DFT results

revTPSS run on TiRuCN [R3m] finished: average volume per atom = 10 Å³ per atom
SevenNet-l3i5 (machine-learned potential) run on Ba3LaSi8 [Cmmm] finished: average volume per atom = 24 Å³ per atom